First-principles data

formula	space group	system	method	remark	orientationally averaged effective hole mass (harmonic average) [m0]
orthorhombic C5H3Br2N	Fmm2	-	BEEF-vdW	-	1.873
monoclinic Pb2Cd2SSe3	Cm	at 1.5 GPa	PBEsol	-	0.416
monoclinic SnGeSe2	Pm	+0.75% uniaxial strain parallel to [010]	LDA	-	0.339
monoclinic BaCa5O6	C2/m	(001) biaxial strain, ε = -1.5%	PBEsol	doubtful	1.186
monoclinic Al3GaSe6	Cm	(001) biaxial strain, ε = +1.5%	LDA	-	0.564
monoclinic Pb2Sn2HgS5	Cm	(001) biaxial strain, ε = +0.5%	SCAN+rVV10	-	0.342
tetragonal MgBeSi2P4	I-4	-	MS0	-	0.449
cubic Sr2ZrSnO6	Fm-3m	-	HSE06	doubtful	1.182
trigonal Ca2Al2Se5	P-3m1	-	rSCAN	-	0.610
monoclinic gallium antimonate (GaSbO4)	C2/m	-	r2SCAN	doubtful	6.243
Al4S2Se3Te	Pm	-	r²SCAN+D3(BJ)	doubtful	0.400
cubic KBaSb	F-43m	-	r2SCAN	doubtful	1.188